Compound	Symmetry	System	Method	Remark	Result
orthorhombic SrAgNbO₄	No. 67	-	r2SCAN	-	volume 15.0 Å³ per atom
monoclinic SnMo₂Se₅	No. 4	-	r2SCAN+rVV10	-	energy of formation -0.66 eV per atom
rhombohedral Ni₃MoO₆	No. 146	-	HSE06	-	computed least direct gap 2.66 eV
Bi25FeO40	P23	-	r2SCAN+U	-	gain of the lowest order found, collinear or not, over the try's own 0.5 meV per magnetic atom; gain of a non-collinear order with the crystal held 0.0 meV per magnetic atom; gain of a non-collinear order over the lowest collinear one 0.0 meV per magnetic atom; gain of a non-coplanar order over the lowest flat or collinear one 0.0 meV per magnetic atom; lead of the lowest order, collinear or not, over parallel spins 0.0 meV per magnetic atom; magnetisation with spins free to turn 0.00 T
rhombohedral Eu₃Cu₂Se₄	No. 166	-	r2SCAN	-	density 6.91 g/cm³; energy above competing phases 63 meV/atom; cohesive energy 4.29 eV/atom; states at Fermi level 0.12 per eV per atom
cubic LiMnNiGe	No. 216	(110) face	r2SCAN	-	work function 3.41 eV
tetragonal MnI₂Cl₈	No. 86	-	r2SCAN+U+rVV10	-	net moment 0.00 μB per atom
cubic Mo₃Cr	No. 223	-	r2SCAN	-	largest atomic moment 1.44 μB; magnetisation 0.00 T; size of the spin polarisation at Fermi level 0.00 %; lead of parallel spins over the best other order -16.6 meV per magnetic atom
orthorhombic Ru₅PdGa₆	No. 71	(001) face	r2SCAN	-	surface energy 1.81 J/m²
CaSiAs2S6	P1	-	r2SCAN	-	net moment 0.00 μB per atom
monoclinic BaLaMnF₇	No. 14	-	HSE06	the magnetic order is undecided	largest atomic moment 4.25 μB; magnetisation 0.39 T; lead of parallel spins over the best other order 0.0 meV per magnetic atom
orthorhombic ordered PtGe₀.₅Si₀.₅	No. 31	-	r2SCAN	-	net moment 0.00 μB per atom